Simulation summary

- α-quartz SiO2(0001) with 9.7 geminal silanols per nm², 9.7 per nm² of which had OH swapped for Cl, recoil ejection of SiCl3 from the surface, 15.58 eV center-of-mass recoil of SiCl3 along the outward normal, with its Si atom 1.94 Å below the highest atom and 1 Si-O bond to the substrate, cell area 1.44 nm², T = 0 K, one trajectory: r2SCAN molecular dynamics rise of the SiCl3 (at 12.5 fs) 0.58 Å, rise of the SiCl3 (at 24.04 fs) 1.07 Å, rise of the SiCl3 (at 36.37 fs) 1.53 Å, rise of the SiCl3 (at 52.99 fs) 2.04 Å, rise of the SiCl3 (at 72.79 fs) 2.51 Å, rise of the SiCl3 (at 111.79 fs) 3.00 Å